Simulation summary

formula; case; theory; remark; result
Σ7 (321)[-111] symmetric tilt grain boundary in bcc Ta; -; PBEsol with spin–orbit coupling + Landauer transport; the same calculation in r2SCAN missed its lab check; "specific resistance 0.664 fΩ m²; average reflection probability R 53.9 %; Landauer G/A 0.8115 ×10¹⁵ S/m²"
bare Si(100), with buckled dimers (p(2×2)) versus amorphous Si2N2O with 1.7 NH2, 3.4 OH and 3.4 NH per nm²; initial uptake of PCl3 with no inhibitor, precursor at 10 Pa; transition-state theory on r2SCAN+rVV10 (no better than guessing on published processes); "this method missed its lab check on sticking probabilities; first steps on ideal surfaces, not a film's selectivity; one patch of a glass that a learned potential made; the slab has a lower form; this approach missed its lab check on selectivity; uptake on Si2N2O may be too high; uptake on bare Si may be too high"; "log10 of the ratio of the uptake rate on bare Si to that on Si2N2O at 400 °C 8.8; log10 of the ratio of the uptake rate on bare Si to that on Si2N2O at 500 °C 8.3; log10 of the ratio of the uptake rate on bare Si to that on Si2N2O at 600 °C 7.8"
SiCl4 on an a-SiO2 slab with a surface density of 4.1 F per nm²; coverage 0.69 per nm², intact; rev-vdW-DF2//r2SCAN+rVV10; "not checked against measurements; one small patch, and a learned potential made the glass; the surface is metastable, as it has a lower form"; adsorption energy (negative if bound) -0.40 eV
amorphous form of InGaZnO4; "O atom (bonded to 1 In, 1 Ga and 1 Zn; 3.14 Å from the defect) at interstitial H (charge -1; as H on metal; nearest metals In at 1.9 Å, In at 2.0 Å, Zn at 3.3 Å, Zn at 3.3 Å and Ga at 3.3 Å)"; HSE06 on r2SCAN geometries; "such values missed their lab check; a learned potential made the glass; usually not the lowest form at this charge"; C_Q(¹⁷O) 4.73 MHz
gaseous Mo(NtBu)2(NMe2)2; name: bis(tert-butylimido)bis(dimethylamido)molybdenum; ωB97M-V without VV10//ωB97X-D3(BJ); -; total dipole moment 0.42 D
gas-phase reaction Al(C2H5)F2 → Al(C2H5)F + F; -; PBE0-D3(BJ); not checked against measurements; "reaction enthalpy at 298 K 631.4 kJ/mol; reaction entropy change, ΔS_r, at 298 K and 1 bar 138 J/(mol K)"
the transition state for diffusion of N into the Al-terminated RuAl(100) surface; 1.4 N atoms/nm², between its most stable site on the surface and that up to 2.15 Å deep; rev-vdW-DF2; -; "ν_⊥(N) (lower of two modes perpendicular to the path, fixed host) 392 cm^-1; higher of the two N vibrational frequencies perpendicular to the path (host atoms fixed) 717 cm^-1"
a-C:H with a hydrogen content of 36 at.% (simulation cell C96H54); one H2 molecule, at one cell's bottleneck, centred 1.69 Å from the nearest atom of the undisturbed glass, closest contact H to H 1.77 Å, at the transition state; r2SCAN+rVV10; the glass is a bond-switching model; "total Bader charge of the molecule 0.00 e; molecular bond length 0.740 angstrom; maximum displacement magnitude among the glass matrix atoms 0.20 angstrom; host strain energy 0.09 eV"